Calculations on hexagonal MgNiO2 [P-6m2, no. 187] with AM05+U yield a maximum local spin moment of 1.666 μ_B.